Simulation summary

According to r2SCAN, Y$_{2}$ScInN$_{4}$ (Pmm2) has a lattice parameter a of 3.352 Å, a b of 4.794 Å and a c of 6.646 Å.